DFT results

Task: estimate the r2SCAN result for ordered Zr0.5Ti0.5Rh in Cmcm.
Answer: interband ε2 (0.5 eV) 49, interband ε2 (0.75 eV) 37, interband ε2 (1 eV) 35, interband ε2 (1.25 eV) 33, interband ε2 (1.5 eV) 28 and interband ε2 (2 eV) 22

Task: estimate the r2SCAN result for Pd5Pt2Cu5 in C2/m.
Answer: interband ε2 (3 eV) 11 and interband ε2 (5 eV) 5.6

Task: estimate the r2SCAN result for Ca7In3N2 in Cmmm.
Answer: interband ε2 (0.5 eV) 5.1, interband ε2 (0.75 eV) 5.7, interband ε2 (1 eV) 6.8, interband ε2 (1.25 eV) 5.5, interband ε2 (1.5 eV) 9.1 and interband ε2 (2 eV) 9.8

Q: What does r2SCAN give for Mg2Ni3Rh in P6_3/mmc?
A: The interband ε2 (3 eV) is 12 and the interband ε2 (5 eV) is 7.4.

Q: What does r2SCAN give for Y2Co3Ga in P6_3/mmc?
A: The interband ε2 (3 eV) is 14 and the interband ε2 (5 eV) is 7.4.

Q: What does r²SCAN+rVV10 give for NbNi2TeSe in Pnma?
A: The interband ε2 (0.5 eV) is 11, the interband ε2 (0.75 eV) is 16, the interband ε2 (1 eV) is 17, the interband ε2 (1.25 eV) is 25, the interband ε2 (1.5 eV) is 24 and the interband ε2 (2 eV) is 17.

Task: estimate the r2SCAN result for CaNi4Ga6 in P-6m2.
Answer: interband ε2 (0.5 eV) 73, interband ε2 (0.75 eV) 75, interband ε2 (1 eV) 44, interband ε2 (1.25 eV) 36, interband ε2 (1.5 eV) 26 and interband ε2 (2 eV) 18

Q: What does r2SCAN give for Mg3Pd12Te in P4/mmm?
A: The interband ε2 (0.5 eV) is 94, the interband ε2 (0.75 eV) is 60, the interband ε2 (1 eV) is 39, the interband ε2 (1.25 eV) is 32, the interband ε2 (1.5 eV) is 28 and the interband ε2 (2 eV) is 21.

Task: estimate the r2SCAN result for NbPt8Ga2 in C2/m.
Answer: interband ε2 (0.5 eV) 85, interband ε2 (0.75 eV) 45, interband ε2 (1 eV) 36, interband ε2 (1.25 eV) 32, interband ε2 (1.5 eV) 31 and interband ε2 (2 eV) 33

Q: What does r2SCAN give for Sr3Pd4Si2 in C2/m?
A: The interband ε2 (0.5 eV) is 52, the interband ε2 (0.75 eV) is 33, the interband ε2 (1 eV) is 21, the interband ε2 (1.25 eV) is 16, the interband ε2 (1.5 eV) is 15 and the interband ε2 (2 eV) is 10.

Q: What does r2SCAN give for Mg2TiRh3 in Cmmm?
A: The interband ε2 (0.5 eV) is 63, the interband ε2 (0.75 eV) is 44, the interband ε2 (1 eV) is 32, the interband ε2 (1.25 eV) is 27, the interband ε2 (1.5 eV) is 23 and the interband ε2 (2 eV) is 17.

Task: estimate the r2SCAN result for LaPd2GeSi in I4mm.
Answer: interband ε2 (3 eV) 7.4 and interband ε2 (5 eV) 8.4

Q: What does r2SCAN give for Zr9Nb4O3 in P63/mmc?
A: The interband ε2 (3 eV) is 17 and the interband ε2 (5 eV) is 9.9.

Q: What does r2SCAN give for Rh4Ga3Ge in P4/mmm?
A: The interband ε2 (0.5 eV) is 44, the interband ε2 (0.75 eV) is 32, the interband ε2 (1 eV) is 23, the interband ε2 (1.25 eV) is 20, the interband ε2 (1.5 eV) is 15 and the interband ε2 (2 eV) is 16.

Q: What does r2SCAN give for Ce2Rh3Be in R-3m?
A: The interband ε2 (0.5 eV) is 62, the interband ε2 (0.75 eV) is 50, the interband ε2 (1 eV) is 40, the interband ε2 (1.25 eV) is 35, the interband ε2 (1.5 eV) is 32 and the interband ε2 (2 eV) is 33.

Q: What does r2SCAN give for Sc6As3TeSe2 in C2/m?
A: The interband ε2 (3 eV) is 8.4 and the interband ε2 (5 eV) is 9.7.

Q: What does r2SCAN give for TaRu3 in Pm-3m?
A: The interband ε2 (0.5 eV) is 105, the interband ε2 (0.75 eV) is 52, the interband ε2 (1 eV) is 51, the interband ε2 (1.25 eV) is 33, the interband ε2 (1.5 eV) is 22 and the interband ε2 (2 eV) is 21.

Q: What does r2SCAN give for RhPtSb2 in P-3m1?
A: The interband ε2 (0.5 eV) is 48, the interband ε2 (0.75 eV) is 34, the interband ε2 (1 eV) is 26, the interband ε2 (1.25 eV) is 25, the interband ε2 (1.5 eV) is 21 and the interband ε2 (2 eV) is 15.

Q: What does r2SCAN give for Sc5Zr4Zn in P4/mmm?
A: The interband ε2 (3 eV) is 13 and the interband ε2 (5 eV) is 5.7.

Q: What does r²SCAN+rVV10 give for YSnBi in Cmcm?
A: The interband ε2 (0.5 eV) is 67, the interband ε2 (0.75 eV) is 36, the interband ε2 (1 eV) is 26, the interband ε2 (1.25 eV) is 22, the interband ε2 (1.5 eV) is 17 and the interband ε2 (2 eV) is 17.

Task: estimate the r2SCAN result for Au6GaSn2 in C2/m.
Answer: interband ε2 (3 eV) 9.6 and interband ε2 (5 eV) 4.7

Task: estimate the r2SCAN result for Y2RhAuAl4 in Amm2.
Answer: interband ε2 (0.5 eV) 46, interband ε2 (0.75 eV) 29, interband ε2 (1 eV) 19, interband ε2 (1.25 eV) 20, interband ε2 (1.5 eV) 27 and interband ε2 (2 eV) 20

Q: What does r²SCAN+rVV10 give for Sr3Y3MgS8 in R-3m?
A: The interband ε2 (0.5 eV) is 0.40, the interband ε2 (0.75 eV) is 0.07, the interband ε2 (1 eV) is 0.03, the interband ε2 (1.25 eV) is 0.03, the interband ε2 (1.5 eV) is 0.59 and the interband ε2 (2 eV) is 0.18.

Task: estimate the r2SCAN result for Mg2Rh2AgZn5 in P4/mbm.
Answer: interband ε2 (3 eV) 12 and interband ε2 (5 eV) 4.7

Task: estimate the r2SCAN result for ordered Sc2Mg0.5Zn0.5Rh in R-3m.
Answer: interband ε2 (3 eV) 12 and interband ε2 (5 eV) 7.8

Q: What does r2SCAN give for D019 MoRh3 in P63/mmc?
A: The interband ε2 (3 eV) is 36 and the interband ε2 (5 eV) is 8.1.

Q: What does r2SCAN give for Hf2BiAs in P63/mmc?
A: The interband ε2 (3 eV) is 19 and the interband ε2 (5 eV) is 10.

Q: What does r²SCAN+rVV10 give for BaSbAs in Amm2?
A: The interband ε2 (0.5 eV) is 38, the interband ε2 (0.75 eV) is 40, the interband ε2 (1 eV) is 19, the interband ε2 (1.25 eV) is 17, the interband ε2 (1.5 eV) is 21 and the interband ε2 (2 eV) is 9.5.

Q: What does r²SCAN+rVV10 give for HgSn2As2 in R-3m?
A: The interband ε2 (3 eV) is 17 and the interband ε2 (5 eV) is 6.2.

Task: estimate the r2SCAN result for La2Rh2Cu in Immm.
Answer: interband ε2 (3 eV) 19 and interband ε2 (5 eV) 8.5

Task: estimate the r2SCAN result for HfPtSi in Pnma.
Answer: interband ε2 (0.5 eV) 25, interband ε2 (0.75 eV) 19, interband ε2 (1 eV) 19, interband ε2 (1.25 eV) 23, interband ε2 (1.5 eV) 29 and interband ε2 (2 eV) 23

Q: What does r2SCAN give for LaNiIrAs2 in P4/nmm?
A: The interband ε2 (0.5 eV) is 72, the interband ε2 (0.75 eV) is 36, the interband ε2 (1 eV) is 25, the interband ε2 (1.25 eV) is 19, the interband ε2 (1.5 eV) is 13 and the interband ε2 (2 eV) is 9.4.